According to ωB97M-V//r2SCAN+rVV10, RuCp2 adsorbed on amorphous SiO2 with 4.1 OH per nm² (coverage 0.69 per nm², intact) (remark: the same calculation in r2SCAN+rVV10 missed its lab check; one small patch, and a learned potential made the glass; the surface is metastable, as it has a lower form) has an adsorption energy, defined as E(adsorbate/surface) − E(surface) − E(free adsorbate) of -1.04 eV.